Relaxed structures from a DFT study of O on P's site at the P core of the 30° Shockley partial in GaP (F-43m)

They can include metastable forms and reference structures, such as a clean host or a free molecule. Learned potentials proposed many of the starting structures, and made any amorphous part.

The defect in the dipole's cell (Ga288OP287, net moment 1 μB), relaxed in r2SCAN:
576
Lattice="20.6184 -18.908 0.9328 19.5518 18.908 -0.8187 0 0 15.4207" pbc="T T T"
P 12.019 9.037 -0.343
Ga 27.622 9.864 -0.278
P 16.523 5.885 -0.176
Ga 25.435 6.691 -0.191
P 18.739 9.031 -0.157
P 25.415 9.048 -0.199
Ga 14.26 9.82 -0.226
Ga 20.968 9.82 -0.15
P 14.287 12.19 -0.204
P 21.063 2.743 -0.064
Ga 16.57 3.525 -0.113
Ga 23.276 3.536 -0.085
P 23.221 5.895 -0.142
Ga 18.755 6.67 -0.143
P 20.979 12.179 -0.118
Ga 16.53 12.97 -0.131
Ga 23.203 12.974 -0.143
P 16.594 15.333 -0.051
P 23.237 15.329 -0.07
Ga 21.166 0.385 0.047
Ga 18.84 16.132 -0.023
P 12.276 -0.436 0.096
Ga 25.821 -2.753 0.24
Ga 12.446 -2.78 0.268
P 28.168 -6.682 0.393
Ga 10.283 -5.917 0.418
P 10.261 -3.576 0.421
P 30.426 -3.459 0.401
Ga 30.407 -5.851 0.486
P 8.071 -6.703 0.573
Ga 5.894 -2.754 0.716
Ga 32.695 -2.705 0.82
P 6.051 -0.402 0.845
Ga 3.866 0.391 0.889
P 39.637 -0.406 1.048
Ga 37.433 0.399 1.104
P 32.859 -0.353 1.21
P 4.091 2.749 1.154
Ga 6.38 3.461 1.226
P 6.407 5.851 1.315
Ga 33.163 3.619 1.437
P 33.2 5.965 1.471
Ga 8.647 6.643 1.501
P 10.979 2.688 1.646
P 30.953 2.891 1.612
Ga 28.754 6.749 1.613
P 28.741 9.093 1.627
Ga 10.895 9.847 1.56
Ga 13.194 3.519 1.742
P 13.161 5.886 1.662
P 26.557 5.912 1.726
Ga 15.395 6.673 1.739
P 15.386 9.038 1.714
Ga 24.298 9.82 1.74
P 9.062 -0.529 1.785
P 17.708 2.743 1.837
P 24.4 2.749 1.845
Ga 26.604 3.552 1.788
P 19.878 5.885 1.793
Ga 22.101 6.672 1.786
P 22.078 9.03 1.774
Ga 17.622 9.821 1.767
P 17.64 12.184 1.799
P 24.296 12.173 1.77
Ga 19.874 12.973 1.818
P 28.886 -0.393 1.902
Ga 24.522 0.39 1.95
Ga 19.933 3.526 1.85
P 19.926 15.335 1.897
Ga 22.159 16.137 1.88
P 15.587 -0.399 1.991
P 22.314 -0.406 1.976
Ga 11.153 0.338 2.03
Ga 17.811 0.386 1.97
P 18.015 -16.141 2.113
Ga 20.246 -15.348 2.085
P 20.229 -3.545 2.104
Ga 15.752 -2.753 2.119
Ga 22.451 -2.764 2.111
P 20.302 -12.986 2.162
Ga 15.867 -12.173 2.217
Ga 22.538 -12.206 2.175
P 15.868 -9.82 2.238
P 22.554 -9.841 2.203
Ga 24.792 -9.067 2.248
Ga 18.09 -9.041 2.199
P 18.065 -6.684 2.181
P 24.78 -6.7 2.222
Ga 13.599 -5.901 2.249
Ga 20.289 -5.904 2.17
P 13.549 -3.547 2.203
P 26.971 -3.542 2.205
Ga 29.2 -2.718 2.249
Ga 30.939 0.632 2.238
Ga 11.406 -9.024 2.35
Ga 27.014 -5.907 2.293
P 29.282 -9.878 2.394
P 11.379 -6.667 2.358
P 31.534 -6.675 2.446
Ga 9.152 -2.752 2.362
Ga 6.957 -5.942 2.523
Ga 33.786 -5.916 2.647
P 6.974 -3.607 2.589
P 33.841 -3.549 2.726
Ga 36.108 -2.778 2.819
P 2.771 -0.403 2.833
Ga 7.232 0.373 2.826
Ga 0.565 0.398 2.895
P 36.338 -0.416 3.017
Ga 34.15 0.372 3.105
P 7.485 2.717 3.197
P 34.251 2.761 3.315
Ga 32.093 6.747 3.413
Ga 9.765 3.439 3.488
P 9.774 5.833 3.467
P 29.858 6.028 3.537
P 12.016 9.04 3.515
Ga 29.882 3.707 3.55
Ga 12.01 6.658 3.563
Ga 14.258 9.824 3.63
Ga 27.63 9.841 3.579
P 14.348 2.736 3.703
P 27.726 2.762 3.703
Ga 16.578 3.526 3.749
P 16.525 5.888 3.681
P 23.226 5.89 3.712
Ga 18.756 6.671 3.713
Ga 25.441 6.687 3.661
P 18.738 9.032 3.698
P 25.415 9.042 3.656
Ga 20.966 9.819 3.705
P 14.281 12.194 3.654
P 20.977 12.18 3.737
Ga 16.525 12.97 3.729
Ga 23.201 12.971 3.712
Ga 27.797 0.38 3.844
P 21.068 2.742 3.787
Ga 23.28 3.532 3.767
P 16.58 15.334 3.815
P 23.244 15.332 3.788
Ga 18.823 16.132 3.837
P 18.981 -0.401 3.894
P 25.605 -0.406 3.912
Ga 14.465 0.382 3.926
Ga 21.193 0.384 3.89
P 21.346 -16.142 4.004
Ga 23.593 -15.354 4.015
P 16.892 -3.544 4.041
Ga 19.104 -2.758 4.019
P 12.242 -0.416 4.025
Ga 16.911 -15.343 4.057
P 16.966 -12.98 4.126
P 23.651 -12.99 4.103
Ga 19.191 -12.194 4.096
P 19.202 -9.833 4.123
Ga 21.432 -9.053 4.125
P 21.412 -6.691 4.106
Ga 16.948 -5.901 4.107
Ga 23.644 -5.915 4.134
P 23.587 -3.554 4.061
Ga 12.426 -2.765 4.132
Ga 25.813 -2.76 4.097
Ga 25.901 -12.229 4.163
P 25.923 -9.852 4.186
P 12.537 -9.818 4.246
Ga 14.757 -9.04 4.175
P 14.732 -6.689 4.159
P 28.173 -6.674 4.245
P 30.441 -3.448 4.244
Ga 28.163 -9.058 4.294
Ga 10.262 -5.889 4.31
Ga 30.413 -5.842 4.336
P 10.217 -3.522 4.323
P 8.064 -6.72 4.43
Ga 5.92 -2.792 4.551
Ga 32.733 -2.737 4.659
P 6.097 -0.426 4.724
Ga 31.011 0.629 4.727
Ga 3.894 0.398 4.78
P 39.598 -0.406 4.918
Ga 37.4 0.401 4.983
P 4.081 2.762 5.014
P 33.062 -0.409 5.052
Ga 6.339 3.544 5.088
P 6.392 5.906 5.182
Ga 33.19 3.627 5.263
P 33.208 5.973 5.321
P 30.995 2.876 5.425
Ga 8.645 6.658 5.354
Ga 10.895 9.856 5.415
P 10.939 2.668 5.506
P 13.148 5.871 5.518
Ga 28.752 6.741 5.491
P 28.743 9.08 5.495
Ga 13.186 3.499 5.596
Ga 26.602 3.549 5.617
P 19.883 5.888 5.647
P 26.554 5.907 5.583
Ga 15.388 6.664 5.593
Ga 22.105 6.672 5.638
P 15.381 9.03 5.569
P 22.077 9.028 5.629
Ga 17.618 9.814 5.622
Ga 24.296 9.812 5.593
P 24.289 12.164 5.627
P 29.072 -0.34 5.745
P 17.726 2.745 5.691
P 24.398 2.746 5.702
Ga 19.945 3.53 5.704
P 17.637 12.177 5.653
Ga 19.869 12.968 5.672
P 19.918 15.329 5.748
Ga 22.145 16.134 5.73
P 15.677 -0.407 5.821
P 22.302 -0.407 5.846
Ga 17.874 0.389 5.81
Ga 24.507 0.388 5.828
Ga 20.237 -15.343 5.941
P 18.006 -16.138 5.97
P 20.299 -12.982 6.017
Ga 22.535 -12.197 6.03
P 18.066 -6.683 6.038
Ga 20.289 -5.904 6.027
P 13.579 -3.57 6.028
P 20.229 -3.545 5.962
Ga 15.779 -2.763 5.964
Ga 22.451 -2.765 5.969
Ga 11.17 0.351 6.014
Ga 15.875 -12.171 6.068
P 15.87 -9.819 6.095
P 22.555 -9.834 6.057
Ga 24.795 -9.059 6.103
Ga 18.093 -9.04 6.056
P 24.788 -6.69 6.076
Ga 13.617 -5.923 6.093
Ga 27.025 -5.893 6.145
P 26.995 -3.523 6.055
Ga 29.231 -2.683 6.09
P 29.282 -9.867 6.249
Ga 11.42 -9.072 6.188
P 11.41 -6.732 6.18
P 31.533 -6.667 6.302
Ga 6.952 -5.969 6.379
Ga 9.16 -2.89 6.358
Ga 33.785 -5.916 6.511
P 6.95 -3.627 6.461
P 33.834 -3.548 6.601
Ga 36.097 -2.766 6.686
P 2.736 -0.403 6.677
Ga 0.547 0.403 6.737
Ga 7.062 0.402 6.722
P 36.291 -0.4 6.914
P 9.148 -0.598 7.044
Ga 34.092 0.437 7.002
P 7.457 2.733 7.03
P 34.246 2.799 7.177
P 9.765 5.84 7.32
Ga 32.094 6.74 7.271
Ga 9.755 3.453 7.352
Ga 29.89 3.604 7.373
P 29.878 5.957 7.391
Ga 12.007 6.658 7.417
P 12.015 9.04 7.368
Ga 27.621 9.833 7.434
P 16.531 5.894 7.535
Ga 25.434 6.679 7.516
P 25.41 9.032 7.511
Ga 14.259 9.818 7.486
P 14.287 12.187 7.509
Ga 27.895 0.432 7.64
P 14.37 2.738 7.552
P 21.066 2.741 7.646
P 27.713 2.779 7.555
Ga 16.592 3.536 7.598
Ga 23.279 3.533 7.622
P 23.22 5.889 7.569
Ga 18.761 6.674 7.567
P 18.738 9.033 7.554
Ga 20.965 9.816 7.561
P 20.969 12.175 7.593
Ga 16.53 12.967 7.583
Ga 23.191 12.961 7.567
P 23.212 15.318 7.64
Ga 14.622 0.391 7.749
P 16.592 15.331 7.665
Ga 18.836 16.133 7.696
P 12.469 -0.448 7.822
P 18.968 -0.401 7.772
P 25.682 -0.394 7.751
Ga 21.179 0.383 7.759
P 21.338 -16.138 7.859
Ga 16.921 -15.336 7.92
Ga 23.579 -15.344 7.874
P 16.891 -3.545 7.903
P 23.599 -3.547 7.916
Ga 19.104 -2.758 7.878
Ga 25.829 -2.752 7.945
P 16.968 -12.975 7.985
P 23.645 -12.982 7.96
Ga 19.196 -12.192 7.955
Ga 25.89 -12.209 8.034
P 19.206 -9.831 7.98
P 25.918 -9.84 8.049
Ga 21.437 -9.05 7.984
Ga 14.753 -9.045 8.032
P 14.728 -6.692 8.021
P 21.419 -6.688 7.962
Ga 16.946 -5.903 7.967
Ga 23.652 -5.912 7.989
Ga 12.495 -2.812 7.969
P 12.529 -9.818 8.118
P 28.169 -6.674 8.103
Ga 10.318 -6.056 8.149
P 10.348 -3.745 8.147
P 30.425 -3.453 8.104
Ga 28.162 -9.057 8.152
Ga 30.409 -5.848 8.194
P 8.072 -6.739 8.28
Ga 5.868 -2.794 8.404
Ga 32.696 -2.733 8.522
P 5.907 -0.422 8.573
Ga 3.762 0.417 8.653
P 39.643 -0.407 8.787
Ga 37.445 0.4 8.832
P 32.913 -0.372 8.902
P 4.06 2.768 8.871
Ga 6.332 3.53 8.948
P 6.387 5.894 9.041
Ga 33.196 3.63 9.139
P 33.206 5.972 9.183
Ga 8.641 6.649 9.215
P 9.214 -0.607 9.308
P 10.982 2.689 9.336
P 30.974 2.918 9.333
Ga 28.755 6.741 9.323
P 28.743 9.084 9.345
Ga 10.894 9.846 9.272
Ga 13.206 3.521 9.439
P 13.16 5.886 9.368
P 26.556 5.912 9.438
Ga 15.396 6.672 9.448
P 15.385 9.037 9.427
Ga 24.299 9.818 9.447
Ga 26.6 3.554 9.488
P 19.881 5.888 9.504
Ga 22.103 6.674 9.496
P 22.079 9.031 9.485
Ga 17.622 9.819 9.48
P 17.64 12.182 9.513
P 24.298 12.171 9.476
Ga 19.873 12.97 9.533
P 17.718 2.744 9.551
P 24.4 2.749 9.555
Ga 19.939 3.53 9.561
P 19.924 15.332 9.613
Ga 22.155 16.134 9.598
P 15.646 -0.404 9.731
P 22.321 -0.405 9.691
P 28.92 -0.392 9.657
Ga 11.307 0.36 9.673
Ga 17.854 0.389 9.697
Ga 24.53 0.391 9.658
Ga 30.979 0.641 9.741
P 18.018 -16.139 9.828
Ga 20.247 -15.344 9.805
P 20.234 -3.544 9.818
Ga 15.783 -2.76 9.83
Ga 22.457 -2.763 9.823
P 20.302 -12.982 9.877
Ga 15.876 -12.171 9.927
Ga 22.537 -12.202 9.895
P 22.554 -9.838 9.918
Ga 18.094 -9.041 9.911
P 18.069 -6.684 9.894
P 24.783 -6.696 9.938
Ga 20.293 -5.903 9.882
P 13.586 -3.571 9.905
P 26.979 -3.536 9.916
P 15.871 -9.819 9.952
Ga 24.793 -9.064 9.97
Ga 13.617 -5.924 9.96
Ga 27.018 -5.905 10.005
Ga 9.199 -2.89 9.995
Ga 29.218 -2.737 9.97
P 29.28 -9.874 10.107
Ga 11.419 -9.062 10.076
P 11.406 -6.717 10.1
P 31.533 -6.676 10.156
Ga 6.962 -5.956 10.22
P 6.982 -3.612 10.272
Ga 33.786 -5.925 10.36
P 33.839 -3.556 10.438
Ga 7.226 0.356 10.38
Ga 36.107 -2.782 10.534
P 2.763 -0.409 10.601
Ga 0.56 0.399 10.642
P 36.328 -0.418 10.737
Ga 34.154 0.398 10.809
P 7.502 2.686 10.85
P 34.261 2.774 11.028
Ga 32.098 6.743 11.133
Ga 9.772 3.424 11.197
P 9.773 5.82 11.171
P 12.015 9.032 11.225
Ga 29.859 3.709 11.26
P 29.86 6.028 11.252
Ga 12.008 6.647 11.273
Ga 14.255 9.818 11.344
Ga 27.631 9.855 11.29
P 14.341 2.733 11.408
P 27.71 2.775 11.417
P 16.523 5.885 11.391
P 23.226 5.896 11.422
Ga 18.755 6.671 11.425
Ga 25.44 6.696 11.371
P 18.741 9.032 11.409
P 25.418 9.052 11.366
Ga 20.97 9.822 11.417
P 14.279 12.19 11.368
P 20.987 12.183 11.448
Ga 16.524 12.966 11.442
Ga 23.215 12.977 11.422
P 21.068 2.745 11.499
Ga 16.575 3.524 11.458
Ga 23.279 3.537 11.477
P 16.579 15.331 11.529
P 23.268 15.336 11.489
P 18.987 -0.401 11.626
P 25.607 -0.406 11.624
Ga 14.462 0.382 11.628
Ga 21.195 0.387 11.607
Ga 27.786 0.406 11.565
Ga 18.824 16.128 11.553
P 21.347 -16.141 11.727
Ga 23.595 -15.355 11.75
Ga 19.108 -2.759 11.736
P 12.229 -0.432 11.702
Ga 16.926 -15.337 11.773
P 16.967 -12.976 11.841
P 23.65 -12.992 11.826
Ga 19.194 -12.192 11.812
P 19.203 -9.83 11.838
Ga 21.433 -9.051 11.841
P 21.413 -6.689 11.82
Ga 16.951 -5.902 11.823
Ga 23.645 -5.913 11.849
P 23.589 -3.551 11.775
P 16.896 -3.545 11.764
Ga 12.451 -2.778 11.808
Ga 25.817 -2.761 11.811
Ga 25.901 -12.236 11.907
P 25.922 -9.859 11.912
Ga 14.759 -9.041 11.891
P 14.735 -6.689 11.881
P 12.541 -9.825 11.98
Ga 28.161 -9.063 12.01
P 28.169 -6.68 11.959
Ga 10.264 -5.88 12.016
P 10.235 -3.497 12.001
P 30.434 -3.468 11.964
P 8.067 -6.7 12.139
Ga 30.411 -5.862 12.052
Ga 5.946 -2.775 12.243
Ga 32.717 -2.76 12.363
P 6.271 -0.435 12.413
Ga 4.013 0.376 12.498
P 39.583 -0.41 12.646
Ga 30.964 0.639 12.643
P 33.016 -0.409 12.721
Ga 37.386 0.403 12.706
P 4.12 2.743 12.726
Ga 6.403 3.448 12.821
P 6.416 5.84 12.902
Ga 33.2 3.628 12.979
P 33.206 5.971 13.04
P 30.983 2.903 13.138
Ga 8.652 6.641 13.067
Ga 10.895 9.846 13.127
P 10.889 2.59 13.209
P 13.131 5.835 13.226
Ga 28.749 6.755 13.203
P 28.741 9.096 13.206
Ga 13.149 3.448 13.303
Ga 26.588 3.562 13.338
P 26.551 5.919 13.294
Ga 15.374 6.644 13.302
Ga 22.108 6.682 13.35
P 15.376 9.017 13.279
P 22.09 9.043 13.34
Ga 17.615 9.807 13.333
Ga 24.312 9.842 13.305
P 24.323 12.204 13.337
P 17.718 2.746 13.403
P 24.39 2.75 13.411
Ga 19.941 3.532 13.416
P 19.885 5.892 13.358
P 17.64 12.173 13.363
Ga 19.874 12.966 13.382
Ga 22.169 16.131 13.437
P 15.631 -0.403 13.544
P 29.019 -0.363 13.471
Ga 17.842 0.389 13.527
Ga 24.494 0.392 13.536
P 19.934 15.328 13.456
P 22.295 -0.407 13.557
Ga 10.949 0.212 13.628
P 18.007 -16.139 13.688
Ga 20.24 -15.344 13.661
P 20.298 -12.983 13.732
Ga 22.534 -12.199 13.75
Ga 20.288 -5.904 13.741
P 13.556 -3.55 13.748
P 20.227 -3.546 13.678
Ga 15.76 -2.76 13.676
Ga 22.448 -2.764 13.682
Ga 15.874 -12.17 13.784
P 15.869 -9.817 13.811
P 22.554 -9.836 13.772
Ga 24.794 -9.062 13.822
Ga 18.091 -9.04 13.77
P 18.064 -6.683 13.755
P 24.786 -6.693 13.791
Ga 13.609 -5.904 13.806
P 26.99 -3.528 13.771
Ga 29.23 -2.714 13.819
Ga 11.412 -9.041 13.908
P 11.395 -6.692 13.905
Ga 27.023 -5.9 13.861
O 9.224 -0.672 13.852
P 29.283 -9.88 13.96
P 31.531 -6.677 14.016
Ga 9.191 -2.619 13.973
Ga 6.991 -5.891 14.093
Ga 33.78 -5.913 14.221
P 7.007 -3.524 14.168
P 33.823 -3.541 14.313
Ga 36.089 -2.768 14.395
P 2.781 -0.41 14.363
Ga 0.581 0.4 14.435
Ga 7.532 0.19 14.454
P 36.244 -0.398 14.614
Ga 34.036 0.439 14.738
P 7.574 2.605 14.75
P 34.233 2.797 14.896
P 9.782 5.838 15.029
Ga 32.087 6.747 14.988
Ga 9.791 3.454 15.078
Ga 29.872 3.612 15.115
P 29.871 5.965 15.096
Ga 12.015 6.656 15.128
P 14.34 2.731 15.264
P 27.698 2.78 15.262
Ga 14.475 0.377 15.438
Ga 27.849 0.431 15.374
P 18.951 -0.4 15.48
P 25.65 -0.397 15.452
P 21.357 -16.143 15.567
Ga 23.607 -15.36 15.585
Ga 16.911 -15.339 15.632
P 16.874 -3.54 15.617
P 23.593 -3.549 15.626
Ga 19.09 -2.757 15.589
P 16.964 -12.977 15.697
P 23.655 -12.996 15.668
Ga 19.191 -12.194 15.667
Ga 25.907 -12.238 15.74
P 19.204 -9.833 15.692
Ga 21.433 -9.052 15.695
Ga 14.747 -9.034 15.745
P 14.718 -6.68 15.734
P 21.416 -6.69 15.673
Ga 16.937 -5.897 15.678
Ga 23.647 -5.912 15.701
P 25.924 -9.861 15.757
P 12.523 -9.806 15.827
Ga 28.162 -9.065 15.862
